Simulation summary

[DFT (r2SCAN)] Cu2GaAl3 (P-4m2): elastic constant C11 = 186 GPa, elastic constant C12 = 54.9 GPa, elastic constant C13 = 74.4 GPa, elastic constant C33 = 167 GPa, elastic constant C44 = 67.2 GPa, elastic constant C66 = 47.0 GPa
[r²SCAN+rVV10] MgCeK2Se4 (P2/m): electron DOS mass m_de = 36 m_0, effective conduction band density of states (300 K) = 5.4e+21 cm^-3, energy separation to the next conduction band = 0.00 eV, hole effective mass m_p* = 2.3 m_0, hole density-of-states effective mass = 3.6 m_0, effective DOS N_v (T = 300 K) = 1.7e+20 cm^-3
[DFT (r2SCAN)] AlPd4Ca2Si3 (P-4m2): interband part of Im ε(ω) at a photon energy of 0.5 eV = 83, interband part of Im ε(ω) at a photon energy of 0.75 eV = 56, interband part of Im ε(ω) at a photon energy of 1 eV = 28, interband part of Im ε(ω) at a photon energy of 1.25 eV = 21, interband part of Im ε(ω) at a photon energy of 1.5 eV = 16, interband part of Im ε(ω) at a photon energy of 2 eV = 10
[r²SCAN+rVV10] PdN2F3 (C2/m): valence-band separation E_v1 − E_v2 within the VBM spin channel = 0.10 eV
[DFT (r2SCAN)] ZnCuZr4 (P4/mcc): average volume per atom = 19.5 A^3/atom
[DFT (r2SCAN)] Ga5Pd5Y2 (Pmmm) (remark: metallic, and in good metals electrons carry most of the heat): ratio of bulk modulus to shear modulus = 2.57, speed of sound (longitudinal) = 4.75 km/s, transverse sound velocity = 2.40 km/s, v_m = 2.69 km/s, Debye temperature = 310 K, minimum lattice contribution to the thermal conductivity = 0.79 W/(m K)
[DFT (r2SCAN)] LaCa2SiN (P4/mmm): magnitude of C_Q(N) = 0.997 MHz, highest ν_NQR(N) = 0.748 MHz
[DFT (r2SCAN)] PmCe3Na4S8 (R-3m): Pm–S nearest-neighbor distance = 2.84 Å, Ce–S nearest-neighbor distance = 2.86 Å, Na–S nearest-neighbor distance = 2.96 Å